Simulation summary

| Crystal | Symmetry | System | Theory | Remark | Adsorption energy per F atom relative to ½ F2 (negative = bound, no ZPE) [eV] |
|---|---|---|---|---|---|
| TaP (tantalum phosphide) | I41md | unsupported (001) film with a thickness of 0.57 nm, made, asymmetric slab of 4 atomic layers, ordered F adlayer (9 atoms/nm²) on the Ta-terminated top surface | PBEsol on rescaled r2SCAN geometries | not checked against measurements | -4.96 |